DFT results

At the DFT (PBEsol) level, the Sr<sub>4</sub>IrAu(101) surface (P4/mmm, no. 123) (8.5 Å film) shows an electron work function of 2.55 eV. According to MACE-MPA-0 (machine-learned potential), a neutral nitrogen vacancy defect (site 4 of 6) in Hf<sub>3</sub>Ti<sub>2</sub>VN<sub>6</sub> (P3m1, no. 156) (48-atom cell, from the pure elements) has a ΔE<sub>f</sub> of 2.85 eV. According to r2SCAN meta-GGA, the HfWO<sub>4</sub>(110) surface (I4<sub>1</sub>md, no. 109) (9.6 Å film) has a γ<sub>surf</sub> of 1.37 J/m². According to r2SCAN+D3(BJ)-ATM, cadmium replacing silver (8-fold site) in weberite-type Ag<sub>2</sub>ZnAlF<sub>7</sub> (1 in 8) has a substitutional energy of -0.43 eV. According to HSE06 hybrid DFT, Mg<sub>3</sub>BePo<sub>4</sub> (P-43m, no. 215) has a mass per unit volume of 5.681 g/cm³, an average nearest-neighbour interatomic distance of 2.686 angstrom, an a-axis lattice constant of 6.450 angstrom, a mean interatomic distance between beryllium and its 4 nearest neighbouring atoms of 2.574 angstrom and a mean interatomic distance between magnesium and its 4 nearest neighbouring atoms of 2.873 angstrom. At the MACE-MPA-0 (machine-learned potential) level, Cr<sub>3</sub>Rh<sub>4</sub> (C2/m, no. 12) shows a formation energy from the elements of -0.02 eV atom⁻¹. At the DFT (PBEsol) level, a neutral barium vacancy defect (next to 2 Ge, 3 I and 1 Te) in Ba<sub>4</sub>GeTeI<sub>2</sub> (P2/m, no. 10) (32-atom cell) (remark: doubtful) shows a calculated widest gap in the density of states around E<sub>F</sub> of 0.208 eV. At the r2SCAN+SOC level, a neutral native magnesium interstitial in MgHg<sub>4</sub>Te<sub>5</sub> (Cm, no. 8) (30-atom cell, from the pure elements) (remark: doubtful: it includes the strain energy of another functional's geometry) shows a ΔE<sub>f</sub> of 0.61 eV. At the r2SCAN meta-GGA level, rhodium replacing bismuth in alpha-BiFeO<sub>3</sub> (1 in 8) shows a calculated widest gap in the density of states around E<sub>F</sub> of 1.518 eV and a calculated gap between the highest occupied and lowest unoccupied levels of 1.518 eV. At the DFT (PBEsol) level, the Mg<sub>2</sub>CdZnO<sub>4</sub>(11-20) surface (P3m1, no. 156) (8.3 Å film) shows an IP of 5.62 eV. According to r2SCAN meta-GGA, the MgScNi(001) surface (Cmcm, no. 63) (3.8 Å film) has a calculated band gap E<sub>g</sub> of 0.00 eV. According to SevenNet-0 (machine-learned potential), the La<sub>3</sub>IrAu(100) surface (Cmcm, no. 63) (8.3 Å film) has a γ<sub>surf</sub> of 0.63 J/m².